Calculated properties

* hexagonal NbWS4 (P-6m2, no. 187), antimony substitutional on sulfur (next to 3 Nb), 25% Sb doping: PBE+D3(BJ) electronic DOS in a window of about ±0.4 eV centered on the Fermi energy 0.232 states/eV per atom
* rhombohedral ordered Ta0.8Nb0.2C (R-3m, no. 166), tungsten substitutional on tantalum (site 1 of 2), 25% W doping: PBE electronic DOS in a window of about ±0.4 eV centered on the Fermi energy 0.360 states/eV per atom
* monoclinic Ti2MoNiSi4 (Pm, no. 6): RPBE electronic DOS in a window of about ±0.4 eV centered on the Fermi energy 0.454 states/eV per atom
* monoclinic ordered PtGe0.5Si0.5 (Pm, no. 6), neutral silicon antisite on the germanium site (site 2 of 4), cell size N_atoms = 32: rev-vdW-DF2 electronic DOS in a window of about ±0.4 eV centered on the Fermi energy 0.267 states/eV per atom
* rhombohedral Hf2Zr2TiN5 (R3m, no. 160): LDA electronic DOS in a window of about ±0.4 eV centered on the Fermi energy 0.327 states/eV per atom
* hexagonal NiCu (P-6m2, no. 187), iron substitutional on nickel (site 3 of 3), 20% Fe doping: PBE (remark: doubtful: the cells may be in different spin or electronic states, so their differences needn't come from the stated change) electronic DOS in a window of about ±0.4 eV centered on the Fermi energy 0.940 states/eV per atom, net spin magnetic moment per cell 4.223 Bohr magnetons
* cubic Mo6PtAl (Pm-3, no. 200), gold substitutional on platinum, substituted fraction x = 1/4: r²SCAN electronic DOS in a window of about ±0.4 eV centered on the Fermi energy 0.619 states/eV per atom
* orthorhombic LaCo3Ni2 (Cmmm, no. 65): PBEsol electronic DOS in a window of about ±0.4 eV centered on the Fermi energy 1.343 states/eV per atom, spin polarization ratio near the Fermi energy -63.67 %, maximum spin magnetic moment on a single atom 1.415 Bohr magnetons